Calculated properties

niobium monoarsenide (I4₁md, no. 109), isolated 2.95 nm thick (001) slab, 20 atomic layers, unlike faces with the top one Nb-terminated, with 8.3 H atoms/nm² adsorbed in an ordered layer on the top face
functional: PBEsol on rescaled r2SCAN geometries
remark: this method missed its lab check on elements' work functions
work function Φ averaged over both faces: 5.16 eV